First-principles data

SnSi2Ge3(100) surface (I-4m2, tetragonal), 6.1 Å thick hydrogen-passivated film; PBE0@PBE; CBM depth below vacuum: 2.79 eV
In3Al2NAs4(010) surface (R3m, rhombohedral), film 6.0 angstroms in thickness; PBE+D4; CBM depth below vacuum: 4.58 eV
Al4PAs3 (Cm), (010) surface, 7.9 Å film; PBE0@PBE; CBM depth below vacuum: 3.20 eV
LiSbTe2 (R-3m), (11-20) surface, 4.3 Å film; HSE06; CBM depth below vacuum: 3.26 eV